Calculated properties

compound & symmetry & system & theory & result \\
\hline
C54 titanium disilicide & - & - & DFT (PBEsol) & maximum distance from Ti to its first-shell neighbors 2.751 Å \\
titanium molybdenum nitride TiMoN$_2$ & #44 & -2.4% biaxial strain in the (001) plane & r2SCAN meta-GGA & maximum distance from Ti to its first-shell neighbors 2.156 Å; (001) out-of-plane strain 1.150 % \\